r2SCAN run on Y₃AsP₂ (space group #164) finished: states at the Fermi level = 0.077 per eV per atom
r2SCAN run on Y₆SnAs₃S₂ (space group #12) finished: states at the Fermi level = 0.23 per eV per atom
r2SCAN run on Nb6FeNi (space group Pm-3) finished: states at the Fermi level = 0.97 per eV per atom
r2SCAN run on MnPd₂Cu₅ (space group #55) finished: states at the Fermi level = 0.26 per eV per atom
r2SCAN run on Ti2CoIr2PdAl2 (space group P-4m2) finished: states at the Fermi level = 0.44 per eV per atom
r2SCAN run on La2Ag3 (space group I4/mmm) finished: states at the Fermi level = 0.76 per eV per atom
r2SCAN run on Sr₂PdAuAl₄ (space group #38) finished: states at the Fermi level = 0.42 per eV per atom
r2SCAN run on Y₈Ru₃Au₂ (space group #65) finished: states at the Fermi level = 0.68 per eV per atom
r2SCAN run on Cu2AgSn (space group Fm-3m) finished: states at the Fermi level = 0.21 per eV per atom
r2SCAN run on Ho₄NiGa₁₂ (space group #229) finished: states at the Fermi level = 0.17 per eV per atom
r2SCAN run on HfTi₂Ni₃PdAs₄ (space group #6) finished: states at the Fermi level = 0.17 per eV per atom
r2SCAN run on SrIrAl (space group #129) finished: states at the Fermi level = 0.36 per eV per atom
r2SCAN run on TiCo₆Sn₆ (space group #191) finished: states at the Fermi level = 0.40 per eV per atom
r2SCAN run on LaAu2Sn3 (space group C2/m) finished: states at the Fermi level = 0.30 per eV per atom
r2SCAN run on ScRu6P4 (space group P-6m2) finished: states at the Fermi level = 0.38 per eV per atom
r2SCAN run on Ba₁₄Rh₃Ag₆ (space group #156) finished: states at the Fermi level = 0.65 per eV per atom
r2SCAN+rVV10 run on Yb2PI (space group R-3m) finished: states at the Fermi level = 0.68 per eV per atom
r2SCAN run on Y8P3Se4S (space group R-3m) finished: states at the Fermi level = 0.29 per eV per atom
r2SCAN run on Ca₅RhAu₄ (space group #123) finished: states at the Fermi level = 0.55 per eV per atom
r2SCAN+rVV10 run on Y₆WBi₂ (space group #189) finished: states at the Fermi level = 0.49 per eV per atom
r2SCAN run on Ca₂PdZn₇ (space group #115) finished: states at the Fermi level = 0.38 per eV per atom
r2SCAN run on Rh₂MnIn (space group #123) finished: states at the Fermi level = 0.27 per eV per atom
r2SCAN+rVV10 run on Cs₃AgPo (space group #176) finished: states at the Fermi level = 0.28 per eV per atom
r2SCAN run on Ti4Ga5Sn (space group P4/m) finished: states at the Fermi level = 0.38 per eV per atom
r2SCAN run on Y₆Mg₅Zn (space group #65) finished: states at the Fermi level = 1.11 per eV per atom
r2SCAN+rVV10 run on Y₄AuTe₂S (space group #10) finished: states at the Fermi level = 0.55 per eV per atom
r2SCAN run on Li₃PaZr₂Se₆ (space group #12) finished: states at the Fermi level = 0.23 per eV per atom
r2SCAN run on Nb2Cr3Si3 (space group Amm2) finished: states at the Fermi level = 0.68 per eV per atom
r2SCAN run on Y6SbS5 (space group C2/m) finished: states at the Fermi level = 0.40 per eV per atom
r2SCAN+rVV10 run on terbium tritelluride (space group #63) finished: states at the Fermi level = 0.20 per eV per atom
r2SCAN run on Ru₄PdGa₅ (space group #123) finished: states at the Fermi level = 0.61 per eV per atom
r2SCAN+rVV10 run on NiSnTe₄ (space group #10) finished: states at the Fermi level = 0.37 per eV per atom